gas-phase dissociative ionization e⁻ + Ta(NMe2)3 → Ta(NMe2)2 + NMe2⁺ (rearranged) + 2 e⁻ by r²SCAN-D4//ωB97X-D3(BJ) (remark: not checked against measurements) => minimum energy thermochemically required for the reaction at 0 K 9.65 eV
reactant complex of the gas-phase oxidative addition Ir(hfac)(CO) + N2H4 → Ir(hfac)(NH2)2(CO), singlet; hfac: hexafluoroacetylacetonate by ωB97X-D3(BJ) => length of the nitrogen–nitrogen bond that breaks during the reaction 1.46 Å, Mayer bond index of the scissile N–N bond 1.05, iridium–nitrogen distance of the shorter bond formed during the reaction 2.06 Å, Mayer bond order (MBO) of the shorter Ir–N bond made in the reaction 0.69, bond distance d_Ir–N of the longer bond created by the reaction 3.00 Å, Mayer bond order (MBO) of the longer Ir–N bond made in the reaction 0.05
amorphous In-Zn-O with In:Zn = 1:1, In atom (neighbours O at 2.12, 2.43 and 2.45 Å; H at 1.76 Å; nearest metal Zn at 3.09 Å; 1.69 Å from the defect) with the most spin in its sphere at an O vacancy with one H 2.7 Å away (charge 0; as H on metal; the missing O was bonded to 2 In and 1 Zn; the metals nearest to the vacant site are In at 1.7 Å, Zn at 2.1 Å, In at 2.2 Å, In at 3.1 Å and Zn at 3.7 Å) by HSE06 on r²SCAN geometries (remark: a learned potential made the glass; this form is never the stable one in HSE06) => s-channel spin population in the atom's projector augmented-wave sphere 0.084 electrons, atomic p spin population (PAW sphere) 0.129 electrons, local d spin magnetization in the PAW sphere 0.005 electrons
the aqueous cleavage of the Si-Si bond of SiH3-SiH3 (a cluster model of silicon) by OH⁻, 2 further explicit waters, etchant at 1 mol/L, associative path by ωB97M-V/SMD//B3LYP-D4 (remark: this method missed its lab check) => electronic energy change from the isolated reactants to the product complex -128.6 kJ mol⁻¹
the reaction SiCl2OH* → SiCl2* + OH* on Si-terminated Mo5Si3(110) by rev-vdW-DF2 (remark: this method missed its lab check) => energy barrier for the surface reaction from the adsorbed initial state 0.56 eV
rearranged form of α-cristobalite SiO2(101) with NH2, recoil ejection of Si(NH2) from the surface, 25.7 eV of recoil energy imparted along the outward normal to the entire Si(NH₂) moiety, attached via 3 Si–O bonds with its Si lying 2.35 Å beneath the topmost atom, 1.63 nm² simulation cell, 0 K, single run by r²SCAN molecular dynamics => largest force drawing Si(NH₂) back toward the surface 12.17 eV/Å, Δz of Si(NH₂) at F_max 1.02 Å, angle of departure from the surface normal as the recoiling Si(NH₂) comes clear 26 deg, in-plane centre-of-mass kinetic energy of the Si(NH₂) group as it comes free 0.84 eV, kinetic part of the Si(NH₂) rovibrational energy at escape 1.29 eV, kinetic energy of the substrate when the Si(NH₂) group clears the surface 1.42 eV
wurtzite GaN in P63mc, Zn on Ga's site next to interstitial F, charge -1, spin 1/2, about Cs symmetry, nucleus: Ga with 4 N at 1.89 to 1.96 Å, 1.89 Å from the atom with the most spin by HSE06 (remark: the isotropic part lacks core polarization) => ⁶⁹Ga principal hyperfine coupling constant (smallest in magnitude) -97.7 MHz, ⁶⁹Ga principal hyperfine coupling constant (second largest in magnitude) -105 MHz, largest-magnitude principal value of the ⁶⁹Ga hyperfine tensor -106 MHz
orthorhombic antipolar ZrO₂ (space group No. 61, Pbca) containing barium on 3.12% and molybdenum on 3.12% of its cation sites, 0 GPa, Zr₃₀BaMoO₆₄ quasirandom supercell, single configuration by r²SCAN+rVV10 => effective number of nearest neighbors of O 3.3, mean O bond length 2.138 Å